First-principles data

FC6H4NH2 adsorbed on amorphous SiO2 with 4.1 OH per nm² (1.45 nm² cell, gas at 10 Pa) was studied in transition-state theory on HSE06-D3(BJ)//r²SCAN+rVV10 (remark: not checked against measurements; one patch of a glass that a learned potential made; the slab has a lower form), where its log10 of the equilibrium fractional coverage by the intact molecule, ignoring reactions (250 °C) equals -3.2.